| Crystal | Case | Functional | Remark | ICOHP(I-Ge), mean for added I bonded to 1 Ge [eV] | Mean I-Ge bond order (ICOBI) for added I bonded to 1 Ge |
|---|---|---|---|---|---|
| germanium (100) surface, initially bare with p(2×2) buckled dimers, with 12.5 × 10¹⁴ I atoms/cm² adsorbed | lateral cell area of 1.28 nm² | r2SCAN+rVV10 | a lower structure may exist; a rebuilt layer, which a real surface needn't reach; from a provisional projection | -4.40 | 0.91 |